First-principles data

The reaction [C8H18O3P]* + Mo(CO)6 → [C8H18O3P]Mo(CO)5* + CO at a full inhibitor layer of octylphosphonic acid (bound by OctPO3H2 + OH* → PC8H18O3* + H2O; 4.1 per nm²) on amorphous SiO2 with 4.1 OH per 100 Å² of surface (in-plane cell area 1.45 nm²) was studied in r²SCAN+rVV10 (remark: not checked against measurements; one patch of a glass that a learned potential made; the slab has a lower form), where its final-state energy with products adsorbed, relative to reactants at infinite separation equals 2.64 eV and its ΔE_rxn (separated reactants → separated products) equals 2.32 eV.
The reaction O-H* + SiH3Cl → O-SiH3* + HCl on amorphous HfO2 with 6.7 OH per 100 Å² of surface (in-plane cell area 1.19 nm²) was studied in optB88-vdW//r²SCAN+rVV10 (remark: not checked against measurements; one patch of a glass that a learned potential made), where its overall energy change from isolated reactants to isolated products (with annealing of the surface) equals -0.33 eV.
Within RPBE//r²SCAN+rVV10, the reaction O-H* + MoO2(acac)2 → O-MoO2(acac)* + Hacac (MoO2(acac)2 = bis(acetylacetonato)dioxomolybdenum) on TiN(111), with a full layer of O in the places of the next N, and H on one O in three (1.62 nm² cell) (remark: not checked against measurements; other bonds change too) is found to have a ΔE_rxn (separated reactants → separated products) of 0.52 eV.
The reaction AlHMe2 → AlHMe* + Me* (AlHMe2 = hydridodimethylaluminium) at a full inhibitor layer of aniline (bound by aniline → C6H6N* + ½ H2; 5.4 per nm²) on Cu(111) (clean surface) (in-plane cell area 1.48 nm²) was studied in r²SCAN+rVV10 (remark: not checked against measurements; includes a rearrangement of the surface; other bonds change too; the inhibitors move aside, over an unknown barrier), where its final-state energy with products adsorbed, relative to reactants at infinite separation equals -0.75 eV.